DFT results

| compound | theory | result |
|---|---|---|
| cyclo[CH2CH2CH2CHCH] adsorbed on N-terminated ε-TaN(10-11) | rev-vdW-DF2 | zero-point energy change on adsorption 0 eV; net Bader charge on the adsorbate -0.82 e; work function change on adsorption (one adsorbate per 1.12 nm²) -0.51 eV; highest harmonic wavenumber of the adsorbate 3009 cm-1 |
| Cl loss from cyclic CH(SiCl)CHCHCHCH* to cyclic CH(Si)CHCHCHCH* and adsorbed Cl on Si-terminated NiSi2(111) | rev-vdW-DF2 | Cl-Si distance in the transition state (breaking bond) 2.63 Å; magnitude of the transition state's imaginary frequency (rigid slab) 162 cm-1; net Bader charge on the adsorbate in the transition state -1.25 e; zero-point correction to the forward barrier -0.03 eV |